La2PtAuAl6 (Cm), (010) surface, 4.3 Å film
functional: MACE-MPA-0 (machine-learned potential)
surface formation energy: 1.15 J/m²